Task: estimate the PET-OMat-S+D3(BJ) (machine-learned potential) result for TlSbS3 in Cmc2_1.
Answer: modulus of rigidity (Hill average) 20.84 GPa, Young's modulus (Voigt–Reuss–Hill average) 52.59 GPa and ν_H 0.262

Q: What does PET-OMat-S (machine-learned potential) give for InVZr2 in P4/mmm?
A: The C44 is 47.46 GPa, the ν_H is 0.334, the longitudinal sound speed in the polycrystalline material is 4.428 km s⁻¹, the speed of sound (shear waves, polycrystal) is 2.210 km s⁻¹ and the θ_D from the mean sound velocity is 269.8 K.

Q: What does GW (G₀W₀@HSE06) give for ordered Ge0.75Si0.25 in R3m?
A: The calculated band gap E_g is 1.10 eV.

Q: What does DFT (PBEsol) give for SnTi2PbSrO8 in Cm (remark: doubtful)?
A: The electron effective mass is 3.98 m0.

Q: What does OFR2 give for Ga2ZnNiLa in I-4m2?
A: The DOS within ~0.2 eV of E_F is 0.745 states/eV per atom.

Task: estimate the r2SCAN meta-GGA result for PtNiRu2O8 in Immm.
Answer: magnetization M 0.13 μ_B/atom

Task: estimate the DFT-LDA result for PbLaO2Br in I4mm.
Answer: relative permittivity ε_r (electronic contribution, averaged over directions) 4.969, long-wavelength refractive index n_∞ averaged over polarisation directions 2.229 and birefringence Δn (n_e − n_o) -0.107

Q: What does DFT (PBEsol) give for CoPdZn10 in C2/m?
A: The DOS within ~0.4 eV of E_F is 0.340 states/eV per atom.

Task: estimate the PET-OMat-S+D3(BJ) (machine-learned potential) result for Al3As2Sb in I-4m2 (remark: without LO-TO splitting).
Answer: maximum zone-center phonon frequency (no LO-TO splitting) 373 1/cm

Q: What does SevenNet-0 (machine-learned potential) give for Mo2V3 in R-3m?
A: The minimum optical phonon frequency ω_min at the Γ point (imaginary modes negative) is 126.5 1/cm.

Task: estimate the SG4 result for Cs2CaMgI2Br4 in I4/mmm (remark: doubtful: it includes the strain energy of another functional's geometry).
Answer: formation energy per atom -1.72 eV atom⁻¹

Task: estimate the r2SCAN meta-GGA result for Ti2ZrLuP2 in I4mm ((001) plane strained biaxially by +1.5%) (remark: without LO-TO splitting).
Answer: maximum zone-center phonon frequency (no LO-TO splitting) 339 1/cm